When undoped CdSnO3 (ilmenite, R-3) is measured, the band gap is 3.07 eV. DFT (LDA) gives substitutional S on the O site (S_O) in ilmenite cadmium metastannate (R3̄) (on 1 of 24 sublattice sites) a calculated maximum gap around the Fermi energy of 0.727 eV and a calculated gap between the highest occupied and lowest unoccupied levels of 0.727 eV.
DFT-PBEsol gives Cd₄HgS₄Se₂Zn (Cm) an average bond length from Hg to its 4 closest atoms of 2.590 Å and an average bond length from Zn to its 4 closest atoms of 2.395 Å.